Computed values

low-cristobalite SiO2(101) (single-silanol coverage: 4.9 nm⁻²), band of the umbrella of CH3 bonded to C (3 modes per cell) at the reacting site after the step O-HfCl3* + tBuOH → O-HfCl2(OtBu)* + HCl (earlier: HfCl4 binds at O-H and loses Cl as HCl), simulation cell of 1.6 nm² by DFT (PBEsol) (remark: not checked against measurements; the product may have lower forms; rough, from few k-points) → absolute IR intensity A per cell (E ∥ surface, both directions summed) 56 km/mol